Simulation summary

Formula & Case & Functional & Remark & Result \\
\hline
amorphous SiO₂ with a surface OH density of 4.1 nm⁻² & reaction O-H* + (O)2Ta(NMe2)3* → (O)3Ta(NMe2)2* + HNMe2 (later ligand exchange; following O-H* + Ta(NMe2)5 → O-Ta(NMe2)4* + HNMe2 and then O-H* + O-Ta(NMe2)4* → (O)2Ta(NMe2)3* + HNMe2; the grafted Ta is bonded to two O of the surface), simulation cell of area 1.45 nm² & r²SCAN+rVV10 & one patch of a glass that a learned potential made & H-N distance at the transition state (a bond that the reaction forms) 1.45 Å; Ta-O distance at the transition state (a bond that the reaction forms) 2.92 Å; O-H distance at the transition state (a bond that the reaction breaks) 1.12 Å; Ta-N distance at the transition state (a bond that the reaction breaks) 2.19 Å; lower bound on the transition state's imaginary frequency 456 cm-1 \\
hydroxylated anatase-phase TiO₂ (001), terminal OH site density 4.7 per nm² & reaction O-H* + SiH3(NiPr2) → O-SiH3* + HNiPr2 (first ligand exchange), surface supercell of 1.28 nm² & r²SCAN+rVV10 & the saddle covers only a later part of the step & H-N distance at the transition state (a bond that the reaction forms) 1.03 Å; Si-O distance at the transition state (a bond that the reaction forms) 2.42 Å; O-H distance at the transition state (a bond that the reaction breaks) 1.90 Å; Si-N distance at the transition state (a bond that the reaction breaks) 1.88 Å; lower bound on the transition state's imaginary frequency 38 cm-1 \\